| compound | space group | method | DOS near E_F (about ±0.2 eV) [states/eV per atom] | G_VRH [GPa] | VRH-averaged elastic modulus E [GPa] | c11 [GPa] | c12 [GPa] | c13 [GPa] |
|---|---|---|---|---|---|---|---|---|
| ZrNb3C4 | I4/mmm | DFT (PBEsol) | 0.336 | 207.2 | 505.0 | 660.5 | 116.8 | 118.3 |